According to PET-MAD, on structures that it relaxed and DFT didn't, a (1 1 0) slab of ordered ScHf0.5Ti0.5Ir2 [Immm] (remark: on the HfTiIr2 side of (110), next to Hf, Ir and Ti) has a dissociation barrier of adsorbed CO (MLIP, on MLIP-relaxed structures) of 0.72 eV and an ETS for CO dissociation (relaxed and evaluated with an ML potential) of -1.10 eV.